First-principles data

ωB97X-D3(BJ) gives gaseous OsI4⁺ (doublet, cation of: osmium tetraiodide) (remark: the ion may have a lower form) a distance from the osmium centre to a ligand iodine atom of 2.448 angstrom, a smallest ∠(I–Os–I) of 109 degrees and a maximum I-Os-I angle of 110 degrees.